DFT results

Formula	Symmetry	System	Method	Remark	Result
Pd2AgSn	Pmmm	-	r²SCAN	-	mean atomic volume 16.9 Å³/atom
PtFe6Ni7	P4/mmm	at 4.5 GPa	PBEsol	-	mean atomic volume 10.9 Å³/atom
Hf3Pt2NiSi3	P3m1	-	PBEsol	-	bulk modulus B0 172 GPa
Sc2ZrNiCu2Al3	Amm2	+2.25% biaxial strain in the (100) plane	PBEsol	doubtful	strain-induced change in total energy 3.683 meV per atom
MnFe3PdPt5	Pmm2	on the lattice of MnFe3PdNi5	LDA	doubtful	D(E) averaged from about 0.2 eV below to about 0.2 eV above EF 1.107 states/eV per atom; spin polarization near EF 4.89 %; maximum atom-resolved spin moment 1.855 μB
RuIn3	P42/mnm	+1.5% biaxial strain in the (110) plane	r²SCAN	-	strain-induced change in total energy 5.301 meV per atom; mean in-plane stress σ∥ (positive = tensile) 2.517 GPa
BeAg2SnTe4	Ama2	-	PET-MAD-S 1.6 (machine-learned potential)	-	mean atomic volume 30.7 Å³/atom
RuWMoO8	Cm	+1.5% biaxial strain in the (100) plane	PBEsol	-	mean atomic volume 13.5 Å³/atom